Computed values

[PBE] Ge3Si7 in No. 8: m_e* = 0.26 mₑ
[HSE06] Se2W, two-dimensional structure (remark: doubtful: the run may have ended in a false, metastable or unconverged electronic or spin state): theoretical energy band gap = 0.0 eV